rigid-ion Morse (force field) predicts that ZnMgSiGeO6 [R3, no. 146] has a volume of 9.5 Å³/atom.
MACE-MPA-0 (machine-learned potential) gives the (11-20) facet of Tl3AsSe3 (thallium arsenic selenide) [R3m, no. 160] (14.6 Å film) a surface energy of 0.19 J/m2.
GGA-PBEsol gives zirconium replacing niobium (Zr_Nb) in Cr3Si-type PtNb3 (1 in 24) a substitution energy of -0.27 eV.
r²SCAN predicts that the (100) surface of Li2CaSiO4 [I-42m] (12.6 Å film) has a surface energy of 1.18 J/m2.